Q: What does r²SCAN+D3(BJ) give for an isolated sheet of rhombohedral CdCl2 (R-3m, rhombohedral) (1L)?
A: The ionisation energy is 8.36 eV.

Task: estimate the r2SCAN meta-GGA result for trigonal Al2BP2As(11-20) (P3m1, trigonal) (t_film = 3.7 Å).
Answer: ionisation energy 5.83 eV

Q: What does HSE06 hybrid DFT give for the (001) surface of TlI3 (Pnma) (19.1 Å film)?
A: The ionisation energy is 6.79 eV.

Task: estimate the optB86b-vdW result for orthorhombic AgInSe2(010) (t_film = 8.5 Å).
Answer: ionisation energy 5.68 eV